First-principles data

Task: estimate the r²SCAN result for K2CaSb4O12 in R-3.
Answer: net moment 0.0 μB/atom

Q: What does GGA-PBE give for LiTiO2 in I41/amd?
A: The net moment is 0.0 μB/atom.

Q: What does r²SCAN give for Y2O2(TeO3) in P21/m?
A: The net moment is 0.0 μB/atom.

Q: What does GGA-PBE give for Pa2O5 (protactinium pentoxide) in C2/c?
A: The net moment is 0.0 μB/atom.

Task: estimate the r²SCAN result for Ba5B3CN5 in I4mm.
Answer: net moment 0.0 μB/atom

Task: estimate the r²SCAN result for MgCdF4 in P2/c.
Answer: net moment 0.0 μB/atom

Q: What does r²SCAN+rVV10 give for Tl2Mg2Te3 in P-3m1?
A: The net moment is 0.0 μB/atom.

Q: What does GGA-PBE give for CeZrReOs3 in P-3m1?
A: The net moment is 0.0 μB/atom.

Q: What does r²SCAN+rVV10 give for Th2H(NH2)N2 in Cm?
A: The net moment is 0.0 μB/atom.

Q: What does r²SCAN give for CaBe2Ge2-type YIr2Si2?
A: The net moment is 0.0 μB/atom.

Task: estimate the r²SCAN result for Y3Cu4Sn4 in Immm.
Answer: net moment 0.0 μB/atom

Task: estimate the r²SCAN+rVV10 result for BaBe2S3 in Cmcm.
Answer: net moment 0.0 μB/atom

Q: What does r²SCAN give for YCuGe in P63/mmc?
A: The net moment is 0.0 μB/atom.

Q: What does r²SCAN give for TiPtAl5 in P4/mmm?
A: The net moment is 0.0 μB/atom.

Task: estimate the r²SCAN result for Th3Ni2B2C3 in I4/mmm.
Answer: net moment 0.0 μB/atom

Task: estimate the r²SCAN result for TmCu2Si2 in I4/mmm (remark: 4f moments left out).
Answer: net moment 0.0 μB/atom